First-principles data

Formula, Space group, Theory, Remark, Result
Hf2PdCu3, P4mm, r²SCAN, -, "density of states within about 0.2 eV of the Fermi level 0.398 states/eV per atom; Drude plasma energy (mean over directions) 3.268 eV; Drude plasma energy (in the basal plane) 3.797 eV; Drude plasma energy (along c) 1.794 eV; resistivity times mean free path, ρλ (mean over directions) 21.59 10⁻¹⁶ Ω m²; resistivity times mean free path, ρλ (in the basal plane) 15.59 10⁻¹⁶ Ω m²"
Al3As2Sb, #119, GGA-PBEsol, doubtful, mean electronic relative permittivity 10.72; long-wavelength refractive index (mean over directions) 3.274